crystal & symmetry & functional & E$_{mix}$ (ref. LiTaO$_3$ and LiNbO$_3$, both R3c) [meV per atom] \\
\hline
rhombohedral NbTaLi$_2$O$_6$ & #146 & DFT (PBE) & 2.263 \\